Computed values

CuAu-ordered GaSb0.5As0.5 | PET-OMat-S (machine-learned potential) | highest zone-centre vibration of the computed cell: 230.9 cm⁻¹ | energy of mixing from GaAs and GaSb in the F-43m structure: 26.68 meV/atom
trigonal ordered In0.5Al0.5N (space group P3m1, #156) | PBEsol | highest zone-centre vibration of the computed cell: 704.6 cm⁻¹
YScV2Si4S4 (space group I4mm) | SevenNet-0 (machine-learned potential) | highest zone-centre vibration of the computed cell: 320.8 cm⁻¹ | energy of mixing from ScVSi2S2 and YVSi2S2 in the P4mm structure: 20.90 meV/atom
orthorhombic MoVNbWO10 (space group Pmm2, #25) | CHGNet 0.3.0 (machine-learned potential) | highest zone-centre vibration of the computed cell: 811.3 cm⁻¹
tetragonal ordered PbSe0.5S0.5 (space group P4/mmm, #123) | PBEsol | highest zone-centre vibration of the computed cell: 108.8 cm⁻¹
cubic TlScRbCsCl6 (space group F-43m, #216) | PBEsol | highest zone-centre vibration of the computed cell: 294.3 cm⁻¹
B1 lithium chloride | SCAN (remark: doubtful) | highest zone-centre vibration of the computed cell: 253.2 cm⁻¹
Zn2MnMgCl8, 2D form | MACE-MPA-0 (machine-learned potential) | highest zone-centre vibration of the computed cell: 293.9 cm⁻¹ | energy of mixing from MnZnCl4 and MgZnCl4 as such sheets: 2.699 meV/atom